| Formula | Space group | Functional | Remark | Energy relative to the composition-weighted average of AgInO2 and AgGaO2 in their R-3m forms [meV atom⁻¹] |
|---|---|---|---|---|
| Ag3In2GaO6 | C2/m | HSE06 hybrid DFT | doubtful: it includes the strain energy of another functional's geometry | 14.09 |